Crystal & Space group & Case & Method & Remark & Result \\
\hline
orthorhombic W$_2$MoGe$_2$Si$_4$ & #42 & Ti$_{\mathrm{W}}$ (next to 2 Ge and 8 Si), 1-in-6 replacement & r²SCAN & - & substitution energy -0.45 eV \\
orthorhombic GaAlAs$_2$ (1 0 0) surface & #31 & 6.1 Å slab & GGA-PBE & - & electron affinity 4.44 eV \\
rhombohedral PbAl$_2$SnO$_6$ & #146 & V$_{\mathrm{Sn}}^{0}$, 40-atom supercell, referenced to the pure elements & SevenNet-0 (machine-learned potential) & doubtful & formation energy 4.42 eV \\
NiS2 & Pnma & (001) surface, 5.5 Å film & WC & doubtful: it includes the strain energy of another functional's geometry & surface energy 0.57 J/m² \\